{"formula": "Al2GaP2As", "sg": "P3m1", "case": "+2% uniaxial strain along [11-20]", "xc": "MACE-MPA-0+D3(BJ) (machine-learned potential)", "ΔE vs. the undeformed cell [meV/atom]": 2.903, "uniaxial tensile stress (negative in compression) [GPa]": 2.198}
{"formula": "monoclinic Al5 In1 N6", "sg": "No. 8", "case": "+2.4% biaxial strain in (100), no Poisson relaxation", "xc": "r²SCAN", "ΔE vs. the undeformed cell [meV/atom]": 17.47, "half-trace of the in-plane stress tensor (compression negative) [GPa]": 10.21}
{"formula": "α-CaF₂", "case": "(001) in-plane biaxial strain of -1%", "xc": "PET-OMat-S+D3(BJ) (machine-learned potential)", "ΔE vs. the undeformed cell [meV/atom]": 1.551, "half-trace of the in-plane stress tensor (compression negative) [GPa]": -1.839}
{"formula": "Hg8S5Se3", "sg": "P3m1", "case": "+0.8% uniaxial strain along [0001]", "xc": "GGA-PBEsol", "ΔE vs. the undeformed cell [meV/atom]": 0.324, "uniaxial tensile stress (negative in compression) [GPa]": 0.509}